First-principles data

Sc2Si (P-62m) | r2SCAN | plasma frequency 1.95 eV | √⟨v_F²⟩ 2.42 ×10⁵ m/s | figure of merit ρ0λ 34.3 ×10⁻¹⁶ Ω m² | ωp,min 1.31 eV | highest plasma frequency ωp in any direction 2.83 eV | ρ × λ (best axis) 16.8 ×10⁻¹⁶ Ω m²
Mg3Ir8B6 (Fmmm) | r2SCAN | plasma frequency 3.10 eV | √⟨v_F²⟩ 5.46 ×10⁵ m/s | figure of merit ρ0λ 28.9 ×10⁻¹⁶ Ω m² | ωp,min 2.84 eV | highest plasma frequency ωp in any direction 3.46 eV | ρ × λ (best axis) 23.3 ×10⁻¹⁶ Ω m²
La2Y4Ge3O2 (I4/mmm) | r2SCAN | plasma frequency 2.15 eV | √⟨v_F²⟩ 2.97 ×10⁵ m/s | figure of merit ρ0λ 34.8 ×10⁻¹⁶ Ω m² | ωp,min 1.35 eV | highest plasma frequency ωp in any direction 2.45 eV | ρ × λ (best axis) 28.1 ×10⁻¹⁶ Ω m²
Sc14MgZr (Amm2) | r2SCAN | plasma frequency 0.96 eV | √⟨v_F²⟩ 1.03 ×10⁵ m/s | figure of merit ρ0λ 59.6 ×10⁻¹⁶ Ω m² | ωp,min 0.89 eV | highest plasma frequency ωp in any direction 1.04 eV | ρ × λ (best axis) 50.4 ×10⁻¹⁶ Ω m²
YSc4Pt5 (P4/mmm) | r2SCAN | plasma frequency 5.55 eV | √⟨v_F²⟩ 6.71 ×10⁵ m/s | figure of merit ρ0λ 11.4 ×10⁻¹⁶ Ω m² | ωp,min 2.71 eV | highest plasma frequency ωp in any direction 6.52 eV | ρ × λ (best axis) 8.53 ×10⁻¹⁶ Ω m²
Sc3Co2Ge3 (Cmcm) | r2SCAN | plasma frequency 1.87 eV | √⟨v_F²⟩ 2.49 ×10⁵ m/s | figure of merit ρ0λ 36.4 ×10⁻¹⁶ Ω m² | ωp,min 1.03 eV | highest plasma frequency ωp in any direction 2.84 eV | ρ × λ (best axis) 16.5 ×10⁻¹⁶ Ω m²
ZrPd2Au (Pmmn) | r2SCAN | plasma frequency 4.54 eV | √⟨v_F²⟩ 5.87 ×10⁵ m/s | figure of merit ρ0λ 14.6 ×10⁻¹⁶ Ω m² | ωp,min 3.66 eV | highest plasma frequency ωp in any direction 4.96 eV | ρ × λ (best axis) 12.1 ×10⁻¹⁶ Ω m²
BaScSe2 (R-3m) | r2SCAN+rVV10 | plasma frequency 3.79 eV | √⟨v_F²⟩ 5.35 ×10⁵ m/s | figure of merit ρ0λ 19.2 ×10⁻¹⁶ Ω m² | ωp,min 3.63 eV | highest plasma frequency ωp in any direction 3.86 eV | ρ × λ (best axis) 18.6 ×10⁻¹⁶ Ω m²
V8Cr2Co (C2/m) | r2SCAN | plasma frequency 4.22 eV | √⟨v_F²⟩ 3.21 ×10⁵ m/s | figure of merit ρ0λ 9.77 ×10⁻¹⁶ Ω m² | ωp,min 3.85 eV | highest plasma frequency ωp in any direction 4.59 eV | ρ × λ (best axis) 8.36 ×10⁻¹⁶ Ω m²
Tm2Ni2In (Cmmm) | r2SCAN | plasma frequency 4.63 eV | √⟨v_F²⟩ 5.72 ×10⁵ m/s | figure of merit ρ0λ 13.8 ×10⁻¹⁶ Ω m² | ωp,min 2.88 eV | highest plasma frequency ωp in any direction 5.45 eV | ρ × λ (best axis) 9.91 ×10⁻¹⁶ Ω m²
CoPdO4 (P21/c) | r2SCAN+U | plasma frequency 1.93 eV | √⟨v_F²⟩ 1.68 ×10⁵ m/s | figure of merit ρ0λ 23.4 ×10⁻¹⁶ Ω m² | ωp,min 1.60 eV | highest plasma frequency ωp in any direction 2.27 eV | ρ × λ (best axis) 18.5 ×10⁻¹⁶ Ω m²
La2ZnSi (Imm2) | r2SCAN | plasma frequency 3.42 eV | √⟨v_F²⟩ 4.78 ×10⁵ m/s | figure of merit ρ0λ 21.5 ×10⁻¹⁶ Ω m² | ωp,min 3.22 eV | highest plasma frequency ωp in any direction 3.74 eV | ρ × λ (best axis) 18.3 ×10⁻¹⁶ Ω m²
Sc2PdAg (P4/mmm) | r2SCAN | plasma frequency 5.99 eV | √⟨v_F²⟩ 5.98 ×10⁵ m/s | figure of merit ρ0λ 8.46 ×10⁻¹⁶ Ω m² | ωp,min 5.89 eV | highest plasma frequency ωp in any direction 6.04 eV | ρ × λ (best axis) 8.38 ×10⁻¹⁶ Ω m²
Mg4Ag2Ga5 (P2/m) | r2SCAN | plasma frequency 6.74 eV | √⟨v_F²⟩ 9.81 ×10⁵ m/s | figure of merit ρ0λ 11.3 ×10⁻¹⁶ Ω m² | ωp,min 5.80 eV | highest plasma frequency ωp in any direction 7.74 eV | ρ × λ (best axis) 9.24 ×10⁻¹⁶ Ω m²
V3MnFe (C2/m) | r2SCAN | plasma frequency 4.38 eV | √⟨v_F²⟩ 3.33 ×10⁵ m/s | figure of merit ρ0λ 10.5 ×10⁻¹⁶ Ω m² | ωp,min 4.33 eV | highest plasma frequency ωp in any direction 4.46 eV | ρ × λ (best axis) 9.97 ×10⁻¹⁶ Ω m²
VCoNiIr (Pmmm) | r2SCAN | plasma frequency 4.29 eV | √⟨v_F²⟩ 4.34 ×10⁵ m/s | figure of merit ρ0λ 12.7 ×10⁻¹⁶ Ω m² | ωp,min 4.18 eV | highest plasma frequency ωp in any direction 4.49 eV | ρ × λ (best axis) 11.7 ×10⁻¹⁶ Ω m²
Y2Ge (Cmcm) | r2SCAN | plasma frequency 1.63 eV | √⟨v_F²⟩ 3.27 ×10⁵ m/s | figure of merit ρ0λ 63.8 ×10⁻¹⁶ Ω m² | ωp,min 1.42 eV | highest plasma frequency ωp in any direction 1.80 eV | ρ × λ (best axis) 51.2 ×10⁻¹⁶ Ω m²
Sc4MgGa5 (P4/mmm) | r2SCAN | plasma frequency 3.91 eV | √⟨v_F²⟩ 4.68 ×10⁵ m/s | figure of merit ρ0λ 16.9 ×10⁻¹⁶ Ω m² | ωp,min 2.95 eV | highest plasma frequency ωp in any direction 4.31 eV | ρ × λ (best axis) 14.1 ×10⁻¹⁶ Ω m²
Ca2Pd3AgAl4 (P-4m2) | r2SCAN | plasma frequency 5.13 eV | √⟨v_F²⟩ 6.50 ×10⁵ m/s | figure of merit ρ0λ 12.8 ×10⁻¹⁶ Ω m² | ωp,min 4.31 eV | highest plasma frequency ωp in any direction 5.49 eV | ρ × λ (best axis) 10.9 ×10⁻¹⁶ Ω m²
Sr2Cu5Al5 (Amm2) | r2SCAN | plasma frequency 3.28 eV | √⟨v_F²⟩ 4.76 ×10⁵ m/s | figure of merit ρ0λ 23.5 ×10⁻¹⁶ Ω m² | ωp,min 3.16 eV | highest plasma frequency ωp in any direction 3.47 eV | ρ × λ (best axis) 21.8 ×10⁻¹⁶ Ω m²
PdCu4Sb (F-43m) | r2SCAN | plasma frequency 5.92 eV | √⟨v_F²⟩ 7.09 ×10⁵ m/s | figure of merit ρ0λ 10.3 ×10⁻¹⁶ Ω m²
NdAg2Ge2 (I4/mmm) | r2SCAN | plasma frequency 4.32 eV | √⟨v_F²⟩ 8.42 ×10⁵ m/s | figure of merit ρ0λ 22.9 ×10⁻¹⁶ Ω m² | ωp,min 3.84 eV | highest plasma frequency ωp in any direction 4.55 eV | ρ × λ (best axis) 22.2 ×10⁻¹⁶ Ω m²
Ag3Au4Ga (I4/mmm) | r2SCAN | plasma frequency 6.91 eV | √⟨v_F²⟩ 11.1 ×10⁵ m/s | figure of merit ρ0λ 12.0 ×10⁻¹⁶ Ω m² | ωp,min 5.87 eV | highest plasma frequency ωp in any direction 7.38 eV | ρ × λ (best axis) 10.5 ×10⁻¹⁶ Ω m²
Ba2AgZn2 (Amm2) | r2SCAN | plasma frequency 3.86 eV | √⟨v_F²⟩ 5.36 ×10⁵ m/s | figure of merit ρ0λ 18.4 ×10⁻¹⁶ Ω m² | ωp,min 3.48 eV | highest plasma frequency ωp in any direction 4.20 eV | ρ × λ (best axis) 16.1 ×10⁻¹⁶ Ω m²
Ti3CoPd2 (P4/mmm) | r2SCAN | plasma frequency 4.03 eV | √⟨v_F²⟩ 3.37 ×10⁵ m/s | figure of merit ρ0λ 11.0 ×10⁻¹⁶ Ω m² | ωp,min 2.71 eV | highest plasma frequency ωp in any direction 4.56 eV | ρ × λ (best axis) 8.68 ×10⁻¹⁶ Ω m²
Ba2PdO4 (I4/mmm) | r2SCAN | plasma frequency 3.08 eV | √⟨v_F²⟩ 3.23 ×10⁵ m/s | figure of merit ρ0λ 22.2 ×10⁻¹⁶ Ω m² | ωp,min 0.50 eV | highest plasma frequency ωp in any direction 3.75 eV | ρ × λ (best axis) 15.3 ×10⁻¹⁶ Ω m²
Ca2IrGa3 (P63/mmc) | r2SCAN | plasma frequency 3.66 eV | √⟨v_F²⟩ 4.95 ×10⁵ m/s | figure of merit ρ0λ 18.9 ×10⁻¹⁶ Ω m² | ωp,min 3.39 eV | highest plasma frequency ωp in any direction 3.79 eV | ρ × λ (best axis) 17.8 ×10⁻¹⁶ Ω m²
SrPdAs (P-6m2) | r2SCAN | plasma frequency 4.70 eV | √⟨v_F²⟩ 6.42 ×10⁵ m/s | figure of merit ρ0λ 17.0 ×10⁻¹⁶ Ω m² | ωp,min 0.62 eV | highest plasma frequency ωp in any direction 5.74 eV | ρ × λ (best axis) 11.5 ×10⁻¹⁶ Ω m²
FeOTe (Cmmm) | r2SCAN | plasma frequency 4.53 eV | √⟨v_F²⟩ 4.81 ×10⁵ m/s | figure of merit ρ0λ 15.0 ×10⁻¹⁶ Ω m² | ωp,min 0.89 eV | highest plasma frequency ωp in any direction 5.90 eV | ρ × λ (best axis) 8.99 ×10⁻¹⁶ Ω m²
K3CuF7 (P4/mbm) | r2SCAN | plasma frequency 0.34 eV | √⟨v_F²⟩ 0.33 ×10⁵ m/s | figure of merit ρ0λ 164 ×10⁻¹⁶ Ω m² | ωp,min 0.22 eV | highest plasma frequency ωp in any direction 0.39 eV | ρ × λ (best axis) 140 ×10⁻¹⁶ Ω m²
La2Ni3PtP4 (P-4m2) | r2SCAN | plasma frequency 3.54 eV | √⟨v_F²⟩ 4.45 ×10⁵ m/s | figure of merit ρ0λ 18.6 ×10⁻¹⁶ Ω m² | ωp,min 2.80 eV | highest plasma frequency ωp in any direction 3.86 eV | ρ × λ (best axis) 15.0 ×10⁻¹⁶ Ω m²
Ba2Ir3As4 (Fmmm) | r2SCAN | plasma frequency 1.71 eV | √⟨v_F²⟩ 1.92 ×10⁵ m/s | figure of merit ρ0λ 34.2 ×10⁻¹⁶ Ω m² | ωp,min 1.36 eV | highest plasma frequency ωp in any direction 2.08 eV | ρ × λ (best axis) 24.1 ×10⁻¹⁶ Ω m²